Calculated properties

[DFT (r2SCAN)] Ga2Al3As5 [Cm, monoclinic], (010)-oriented surface, 4.0 Å thick film: surface energy = 0.64 J/m²